At the r2SCAN meta-GGA level, a (11-20)-oriented Sc4Au3In surface (R-3m) (12.0 Å thick film) shows a mean density of states in a window of roughly ±0.2 eV centred on E_F of 0.752 states/eV per atom. According to DFT-LDA, a (110)-oriented MgZrPdCu surface (F-43m) (13.6 Å thick film) has a mean density of states in a window of roughly ±0.2 eV centred on E_F of 0.793 states/eV per atom. According to HSE06 hybrid DFT, a thin (10-10)-oriented layer of Zr3Mn3Ge2Si (ca. 11 Å thick, in the ordered crystal's own setting, outermost Ge sites occupied by Ga) has a mean density of states in a window of roughly ±0.2 eV centred on E_F of 0.346 states/eV per atom, an electron spin polarization in an energy window around E_F of 1.72 % and a largest atomic spin magnetic moment of 3.822 Bohr magnetons. According to r2SCAN meta-GGA, a thin (100)-oriented layer of Pd5Ni7 (~12 Å slab cut parallel to {10-12} of the hexagonal parent structure, with Fe occupying the outermost Pd sites) has a mean density of states in a window of roughly ±0.2 eV centred on E_F of 0.876 states/eV per atom, an electron spin polarization in an energy window around E_F of -70.10 % and a largest atomic spin magnetic moment of 3.256 Bohr magnetons. According to HSE06 hybrid DFT, a (101)-oriented Ag3Cu7 surface (P4/mmm) (11.2 Å thick film) (remark: doubtful) has a mean density of states in a window of roughly ±0.2 eV centred on E_F of 0.229 states/eV per atom. At the DFT (PBEsol) level, a (010)-oriented MnP-type VS surface (9.5 Å thick film) shows a mean density of states in a window of roughly ±0.2 eV centred on E_F of 0.967 states/eV per atom. At the rMS-RPBEl level, a (110)-oriented Zr3Se surface (I-4) (7.8 Å thick film) shows a mean density of states in a window of roughly ±0.2 eV centred on E_F of 0.995 states/eV per atom. According to HSE06 hybrid DFT, MgSc2Hf (R-3m) has a mean density of states in a window of roughly ±0.2 eV centred on E_F of 0.910 states/eV per atom and an average band velocity magnitude at E_F of 2.484 10⁵ m/s. At the vdW-DF-cx level, TaFeB (P-62m) shows a mean density of states in a window of roughly ±0.2 eV centred on E_F of 0.621 states/eV per atom. According to HSE06 hybrid DFT, a (100)-oriented In4SbTe3 surface (I4/mmm) (15.3 Å thick film) (remark: doubtful) has a mean density of states in a window of roughly ±0.2 eV centred on E_F of 0.338 states/eV per atom. At the DFT (PBEsol) level, the (10-10) surface of YPtNi (P-62m) (11.7 Å film) shows a mean density of states in a window of roughly ±0.2 eV centred on E_F of 0.703 states/eV per atom. According to DFT-LDA, a two-dimensional (2D) nanosheet of TiBi (P4/nmm) (number of layers: 1) has a mean density of states in a window of roughly ±0.2 eV centred on E_F of 0.837 states/eV per atom. According to vdW-DF-cx, a (110)-oriented Ru2Ir3Zn surface (P4/mmm) (7.6 Å thick film) has a mean density of states in a window of roughly ±0.2 eV centred on E_F of 1.167 states/eV per atom. At the r2SCAN+SOC level, Hf3S4Te2 (C2/m) shows a mean density of states in a window of roughly ±0.2 eV centred on E_F of 0.101 states/eV per atom. According to HSE06 hybrid DFT, a (110)-oriented MgY5Sc4 surface (P4/mmm) (7.3 Å thick film) has a mean density of states in a window of roughly ±0.2 eV centred on E_F of 1.475 states/eV per atom. According to r2SCAN meta-GGA, a thin (001)-oriented layer of FeCoNi (ca. 11 Å thick, in the ordered crystal's own setting, outermost Fe sites occupied by Al) (remark: doubtful) has a mean density of states in a window of roughly ±0.2 eV centred on E_F of 0.844 states/eV per atom.